Simulation summary

acetic acid adsorbed on α-quartz SiO2(0001) with 9.7 geminal silanols per nm², intact molecule, surface coverage 0.70 nm^-2; r2SCAN+rVV10; shortest hydrogen bond (O-H···O, from the adsorbate's H to the acceptor) 1.67 Å; largest change in C-O bond length on adsorption -0.045 Å; largest change in O-H bond length on adsorption 0.031 Å; largest change in C-C bond length on adsorption -0.005 Å